Q: What does r²SCAN+rVV10 give for C₁₅H₁₂BrN₃O (P2₁)?
A: The electric field gradient V_zz at O is -17.7 ×10²¹ V/m², the (V_xx − V_yy)/V_zz at the O site is 0.27, the unsigned quadrupole coupling constant (QCC) of O is 11.0 MHz, the highest-frequency O NQR line is 3.25 MHz, the electric field gradient V_zz at Br is 77.0 ×10²¹ V/m² and the (V_xx − V_yy)/V_zz at the Br site is 0.03.

Q: What does r2SCAN give for In₂TeO₆ (P321)?
A: The electron effective mass for density of states calculations is 0.24 m₀, the N_C (300 K) is 3e+18 per cm³, the energy distance from the lowest conduction band to the next is 2.79 eV, the hole eff. mass is 7.0 m₀, the effective hole mass for density of states calculations is 12 m₀ and the valence band effective density of states N_v at 300 K is 1e+21 per cm³.